First-principles data

HSE06 hybrid DFT run on Co2NiAu6Ga6 (space group R3, #146) (remark: doubtful: it includes the strain energy of another functional's geometry) finished: mixing enthalpy with respect to P3m1 CoAu2Ga2 and P3m1 NiAu2Ga2 = 167.9 meV per atom